Task: estimate the r²SCAN+rVV10 result for a free-standing (001) film of 2 cation layers cut from polar orthorhombic (Pca21) ZrO2 (polar axis c, with 2 H2O taken up on each face per 27 Å² cell, faces named by its polarization as cut) (remark: not checked against measurements; the film left that phase as it relaxed, and what it became depends on the search).
Answer: ECoN in cation layer 1 (numbered from the positive face of the polarization) 6.6 and ECoN in cation layer 2 (numbered from the positive face of the polarization) 6.6

Q: What does r²SCAN+rVV10 give for a freestanding (010)-oriented monoclinic HfO₂ (P21/c) thin film with a thickness of 6 cation layers (-3% equibiaxial strain, adsorbate-free) (remark: not checked against measurements)?
A: The effective coordination number in cation layer 1 from the surface, averaged over both faces is 5.2, the effective coordination number in cation layer 2 from the surface, averaged over both faces is 6.4 and the effective coordination number in cation layer 3 from the surface, averaged over both faces is 6.6.